{"formula": "discandium carbide", "sg": "Fd-3m", "xc": "r2SCAN", "small-sphere absorption in water over the 400–700 nm range [μm²/μm³]": 21, "small-sphere absorption in water over the 700–1350 nm range [μm²/μm³]": 6.1}